SiO2(101) surface (α-cristobalite) bearing 4.9 OH/nm² as single silanols, reaction Mg-O-H* + Hf(NMe2)4 → Mg-O-Hf(NMe2)3* + HNMe2 (next cycle's ligand exchange; following O-H* + MgCp2 → O-Mg(C5H5)* + CpH and then O-Mg(C5H5)* + H2O → O-Mg(OH)* + CpH; the grafted Mg is bonded to two O and one OH of the surface), 1.63 nm² simulation cell by RPBE//r²SCAN+rVV10 (remark: r2SCAN+rVV10 missed its lab check on barriers; a barrierless path may exist; a lower path may exist; the reference surface relaxed to a lower form) -> E_TS − E(separated reactants) 0.13 eV, reverse reaction barrier relative to the adsorbed product state 1.03 eV, ΔE‡_overall, largest rise from any state to a subsequent one, desorption step included 0.24 eV